Simulation summary

Within r²SCAN, tetragonal WFe₂Ir [P4/mmm, no. 123] is found to have an absorption of a small sphere in water (400 to 700 nm) of 9.2 μm²/μm³ and an absorption of a small sphere in water (700 to 1350 nm) of 3.1 μm²/μm³.
Within r²SCAN, tetragonal Ir₃PtGa₄ [P4/mmm, no. 123] is found to have an absorption of a small sphere in water (400 to 700 nm) of 18 μm²/μm³ and an absorption of a small sphere in water (700 to 1350 nm) of 6.2 μm²/μm³.
tetragonal Mg₃Ag₄In [P4/mmm, no. 123] was studied in r²SCAN, where its absorption of a small sphere in water (400 to 700 nm) equals 11 μm²/μm³ and its absorption of a small sphere in water (700 to 1350 nm) equals 5.3 μm²/μm³.
trigonal La₂Rh₃PtIn₂ [P3m1, no. 156] was studied in r²SCAN, where its absorption of a small sphere in water (400 to 700 nm) equals 18 μm²/μm³ and its absorption of a small sphere in water (700 to 1350 nm) equals 5.7 μm²/μm³.